compound, symmetry, system, functional, remark, result
interstitial O in amorphous In-Ga-Zn oxide (In:Ga:Zn = 5:1:3), -, "charge -2, as an oxide ion, with O bonded to Zn at 2.01 Å, Ga at 2.02 Å, In at 2.11 Å, In at 2.12 Å", r2SCAN, a learned potential made the glass, highest harmonic frequency from a partial Hessian of the defect atoms only 565 1/cm; Bader charge q_Bader of that O -1.28 e
o-Hf0.5Zr0.5O2(100)/a-SiO2 heterostructure, -, Si atom (bonded to 3 O at 1.65 to 1.75 Å and 1 Hf at 2.68 Å; 1.4 Å from the defect's centre; 0.3 Å into the amorphous SiO2 from the interface) at an O vacancy (charge -2; 0.3 Å into the orthorhombic Hf0.5Zr0.5O2 from the interface) in a stack, HSE06 ΔSCF, atoms' shifts narrowly missed their lab check; one small model of the interface; the alloy is an ordered stand-in; the frozen core made Si's shifts 12% too large in test molecules, silicon 2p binding energy minus its average over the interior of the amorphous SiO2 lacking the defect -2.95 eV
H2 adsorbed on AlN(0001) with NH2 on 3/4 of the top Al atoms and NH3 on the remaining 1/4, -, "coverage 1.00 per nm², intact", RPBE-D3//r2SCAN+rVV10, not checked against measurements; the slab has an unscreened polarization field, adsorption energy (negative if bound) -0.08 eV
diamond cubic Si, Fd-3m, "Ga on Si's site next to interstitial C, charge 0, C2v symmetry, local vibrational mode: the highest of 2", r2SCAN, -, harm. freq. 948 1/cm; vibrational wavenumber in the harmonic approximation using a cell with 64 sites and a single k point 964 1/cm; harmonic vibrational wavenumber after ¹²C → ¹³C isotopic substitution of the defect's C 917 1/cm
isolated neutral Br–Hf diatomic system, -, lowest electronic state found, scalar-relativistic r2SCAN, -, E_HOMO at R = 1.4 Å -3.77 eV; E_HOMO at R = 1.5 Å -3.42 eV; E_HOMO at R = 1.6 Å -3.28 eV; E_HOMO at R = 1.8 Å -3.33 eV; E_HOMO at R = 2 Å -3.62 eV; E_HOMO at R = 2.2 Å -4.00 eV
"bare CoSi2(111), ending in a Si-Co-Si trilayer", -, "surface Co atom (bonded to 7 Si, and to Mg of the adsorbate; 0.6 Å below the adsorbate-free surface's top heavy atom) beside intact adsorbed MgCp2, coverage 0.91 per nm²", r2SCAN on r2SCAN+rVV10 geometries, "partly dissociated, with a bond stretched by over 18%", "ground-state Bader charge of Co -1.30 e; Co Bader charge (core-hole state, incl. hole charge) -1.00 e"
gas-phase dissociative electron attachment e⁻ + MgH(tBu) → Mg(tBu)⁻ + H, -, -, CCSD(T)//ωB97X-D3(BJ), not checked against measurements, thermodynamic threshold energy at 0 K 1.81 eV
acid dissociation [Ni(C2H6O7P2)(H2O)4] ⇌ [Ni(C2H5O7P2)(H2O)4]⁻ + H⁺ in water, -, "ligand, in any protonation state: 1-hydroxyethane-1,1-diphosphonate", r2SCAN-D4/SMD//B3LYP-D4 with no outer waters and a literature proton hydration energy, the same calculation in ωB97M-V/SMD missed its lab check; the method's mean absolute error on like measurements is 4.0 log units, pK_a at 25 °C 6.2
[VO2(H2O)4]⁺ in aqueous solution, -, "distorted octahedral, singlet", B3LYP-D4/C-PCM with no outer waters, -, V–oxo bond length 1.603 Å; min. V–water bond length 2.057 Å; longest V–O(H2O) bond 2.256 Å
amorphous In-Ga-Zn oxide (In:Ga:Zn = 2:2:1), -, "O atom (bonded to 2 In, 1 Ga and 1 Zn at 1.86 to 2.26 Å), defect-free, quenched sample 5", r2SCAN with semicore states, such values missed their lab check; a learned potential made the glass, ¹⁷O QCC (C_Q) -4.65 MHz
gaseous CF3CC, -, -, ωB97M-V//ωB97X-D3(BJ), not checked against measurements, first adiabatic ionization energy (cation relaxes to a rearranged structure) 9.77 eV
gas-phase reaction W(CO)4 → W(CO)3 + CO, -, -, ωB97M(2)//PBE0-D3(BJ), this method missed its lab check, bond dissociation energy at 298 K (as an enthalpy) 184.6 kJ/mol
"GaN(0001), with three F for every four top Ga atoms", -, "reaction Ga* + F* + Sn(acac)2(g) → Ga(acac)* + SnF(acac)(g) at a top Ga atom (originally bonded to 3 N and 3 F), 1.40 nm² cell", RPBE//r2SCAN+rVV10, not checked against measurements; the polar slab has an unscreened field, reaction energy of ligand uptake -1.13 eV
gas-phase addition of NH3 to WO2Cl2 to form WO(NH2)(OH)Cl2, -, -, transition-state theory with Eckart tunneling on r2SCAN-D4//ωB97X-D3(BJ), not checked against measurements; may be far slower at low pressure, log10 k_HPL at 100 °C (k in cm³/molecule/s) -21.7; log10 k_HPL at 200 °C (k in cm³/molecule/s) -20.1; log10 k_HPL at 300 °C (k in cm³/molecule/s) -18.9; log10 k_HPL at 400 °C (k in cm³/molecule/s) -18.1
"ZrO2:Be (Pca2₁, 3.12% cation-site substitution, 1.56% of O sites vacant for charge balance)", -, "stress-free, one quasi-random Zr31BeO63 cell, single domain, axis 1 the long one and 3 along the polarization as counted from fluorite", r2SCAN+rVV10, not checked against measurements, C11 346 GPa; C22 362 GPa; C33 346 GPa; C23 113 GPa; C13 107 GPa; C12 139 GPa
amorphous InGaZnO4 with 6.9 OH/nm², -, "reaction HfCl4 → HfCl3* + Cl* at a full inhibitor layer of (dimethylamino)trimethylsilane (bound by SiMe3(NMe2) + H* → SiC3H9* + C2H7N; 3.4 per nm²), 1.16 nm² cell, gas at 10 Pa", transition-state theory on optB88-vdW//r2SCAN+rVV10, "not checked against measurements; from a constrained structure, not a true saddle; one patch of a glass that a learned potential made; the product can fall back, so it assumes a further step that takes 1 s; the slab has a lower form; with estimated vibrations", "base-10 logarithm of the per-site net rate in s⁻¹ at 150 °C, assuming no competing reactions -22.4; base-10 logarithm of the per-site net rate in s⁻¹ at 250 °C, assuming no competing reactions -20.8; base-10 logarithm of the per-site net rate in s⁻¹ at 350 °C, assuming no competing reactions -19.7"
Σ19 [1-10] symmetric tilt boundary on (116) planes in face-centered cubic Al, -, -, r2SCAN, not checked against measurements, energy per unit area to cleave the defect-free crystal along the boundary planes 2.24 J m⁻²
aqueous equilibrium [NbO(O2)2(H2O)2]⁻ + H2O2 ⇌ [Nb(O2)3(H2O)]⁻ + 2 H2O, -, "ligand, in any protonation state: peroxide", PBE0-D3(BJ)/SMD//B3LYP-D4 with no outer waters, "not checked against measurements, and ωB97M-V/SMD's mean absolute error on binding constants is 8.1 log units", decadic logarithm of K_eq at 25 °C 5.3
"wurtzite AlN with Y on 16.7% of the cation sites, with the dopants filling whole columns along c", -, "stress-free, Al40Y8N48 cell", r2SCAN, the same calculation in r2SCAN+rVV10 missed its lab check, "high-frequency dielectric constant perpendicular to the c axis 4.71; extraordinary component of the high-frequency dielectric tensor, E ∥ c 4.74"
rutile SnO2, P42/mnm, Mn on Sn's site, DD-RSH-CAM, this method missed its lab check, lowest stable charge state q -1 e
the gas-phase ligand exchange ZrCl4 + SiH(CH3)3 → ZrHCl3 + SiCl(CH3)3, -, -, ωB97X-D3(BJ), -, "reaction entropy ΔS_r (298 K, 1 bar) 12.8 J/(mol K); zero-point vibrational energy contribution to the heat of reaction -4.2 kJ/mol"
"surface-fluorinated α-Al2O3(0001), 15.3 F nm⁻²", -, "reaction Al* + en(g) → Al(en)* (en = ethylenediamine) at a top Al atom (originally bonded to 3 O and 3 F), 1.37 nm² cell", HSE06-D3(BJ)//r2SCAN+rVV10, not checked against measurements, reaction energy of ligand uptake -0.52 eV
HfRe2, P63/mmc, r2SCAN structure, r2SCAN + SOC + Boltzmann transport with a constant mean free path, the same calculation in r2SCAN missed its lab check, "ordinary low-field Hall coefficient R_H for B ∥ a at 295 K (negative for electrons) -1.18 ×10⁻¹⁰ m³/C; low-field ordinary Hall coefficient R_H at 295 K for B ∥ c 2.13 ×10⁻¹⁰ m³/C; ordinary R_H at 295 K (low-field limit, directional average, negative if electron-like) -0.081 ×10⁻¹⁰ m³/C"
amorphous Si3N4 slab bearing 4.3 NH2 and 4.3 NH per square nanometer of surface, -, "etch step (*N)2SiF2 + HF(g) + H2O(g) → (*N)SiF3 + *NH + H2O(g) (HF breaking the Si-N back bond, with H2O as the proton's relay; once the site has reacted with 1 HF), at the Si that starts bonded to F at 1.59, F at 1.61, N at 1.73 and N at 1.75 Å, whose 1.73 Å bond breaks, 1.16 nm² cell", r2SCAN+rVV10, "not checked against measurements; one patch of a glass that a learned potential made; one site of one small amorphous model; the surface is metastable, as it has a lower form", energy change on co-adsorbing the two unreacted molecules (negative means bound) -1.15 eV; E(separated products) − E(separated reactants) at the best site found -1.44 eV
the reaction SiHCl2* → SiHCl* + Cl* on Si-terminated TiSi(210) (axes b < c < a), -, -, RPBE//rev-vdW-DF2, not checked against measurements, "reaction energy E_rxn, non-interacting separate adsorbates -0.14 eV"
"ABC-type thermal ALD of Ru on Ru(0001) (A = [RuCl2(CO)3]2, B = CH3CH2I, C = H2)", -, "doses: 10 Pa for 2 s then 100 Pa for 10 s then 100 Pa for 10 s, with 5 s purges", a mean-field microkinetic model on rev-vdW-DF2 (worse than guessing on published processes), "this model missed its lab check; the model has no sink for the precursor's carbon, so any that stays limits growth; self-limited growth", net Ru GPC at 200 °C 0.87 atoms/nm²; net Ru GPC at 300 °C 1.6 atoms/nm²
α-In2Se3 bilayer with outward-facing fourfold-coordinated sides along the AbBcA BaCcB → AbBcA CbAaC sliding path, -, "sites lettered from the bottom, anions in capitals", optB86b-vdW, "not checked against measurements; a layer's own planes slip at some shifts, so it may keep its form only by symmetry; sensitive to the choice of valence shells", shear domain-wall energy per unit length in the FK model 0.685 eV/nm; Frenkel-Kontorova tensile soliton energy 1.246 eV/nm; tensile domain wall width (Frenkel-Kontorova model) 5.81 nm
monoclinic hafnium(IV) oxide, P21/c, "substitutional Bi impurity at the Hf site, charge -1, atom: O with 3 Hf at 2.11 to 2.20 Å and 1 Bi at 2.43 Å, 2.4 Å from the defect", r2SCAN, -, ground-state Bader charge of O -1.34 e; Bader charge difference Δq of O (defective minus pristine crystal) 0.01 e
ordinary Si–O bond in the vicinity of the interface of amorphous La2O3 on amorphous SiO2, -, "2.7 Å into the amorphous SiO2 from interface 1, total charge 0, reaction: Si-O + a free H atom → Si• + H-O", HISS, one path at one site in one model; an end point may not be fully relaxed; may include a change elsewhere in the stack; not checked against measurements, energy of the initial state relative to the neutral site alone and a free H atom 0.27 eV
(H2)_i in a-InZnO (In:Zn = 1:3), -, mean over sites beside voids, HSE06 (relaxed in HSE06) + transition-state theory with r2SCAN prefactors, a learned potential made the glass; not checked against measurements, "decimal logarithm of the lowest-barrier H2 hopping rate per second at 100 °C, charge 0 0.6; decimal logarithm of the lowest-barrier H2 hopping rate per second at 250 °C, charge 0 4.1; decimal logarithm of the lowest-barrier H2 hopping rate per second at 400 °C, charge 0 6.0"
amorphous In-Ga-Zn oxide (In:Ga:Zn = 3:1:2), -, "Ga atom (bonded to 4 O at 1.84 to 1.88 Å), defect-free, quenched sample 6", LAK on r2SCAN geometries, such values missed their lab check; a learned potential made the glass, ⁷¹Ga quadrupolar coupling constant C_Q 20.2 MHz
a 5-layer stack of BN in Ab Bc Ab Bc Cb stacking, -, "sites lettered from the bottom, anions in capitals", LDA, not checked against measurements, "lattice constant set equal to that of the freestanding monolayer 2.489 Å; dipole potential step (upper vacuum relative to lower vacuum) 150.1 mV; 2D polarization P_z (+z upward, normal to the layers) 1.329 pC/m"